{"compound": "hexagonal NiLa2Si3", "space_group": "P6/mmm", "method": "DFT-r2SCAN", "ε_2^inter(0.5 eV)": 20, "ε_2^inter(0.75 eV)": 19, "ε_2^inter(1 eV)": 18, "ε_2^inter(1.25 eV)": 19, "ε_2^inter(1.5 eV)": 26, "ε_2^inter(2 eV)": 17}
{"compound": "tetragonal Ga4Rh5Ti", "space_group": "P4/mmm", "method": "DFT-r2SCAN", "ħω_p [eV]": 3.87, "√⟨v_F²⟩ [×10⁵ m/s]": 4.65, "ρ_0λ product [×10⁻¹⁶ Ω m²]": 17.8, "ω_p,min [eV]": 3.75, "maximum plasma frequency [eV]": 3.93, "product of bulk resistivity and mean free path (ρ_0λ) along the optimal axis [×10⁻¹⁶ Ω m²]": 16.1}
{"compound": "Mg7Zn3", "space_group": "P63mc", "method": "DFT-r2SCAN", "unscreened plasma energy of the conduction electrons [eV]": 4.56, "lowest principal unscreened plasma frequency [eV]": 4.39, "energy of the lowest plasmon mode [eV]": 11.33, "localized surface plasmon resonance quality factor −ε_1/ε_2 at 633 nm": 1.5, "solar absorptance of an opaque sample [%]": 17, "T_vis of a 10 nm film [%]": 18}
{"compound": "orthorhombic In5Au3Sr2", "space_group": "Cmc2_1", "method": "DFT-r2SCAN", "atomic volume [A^3/atom]": 24}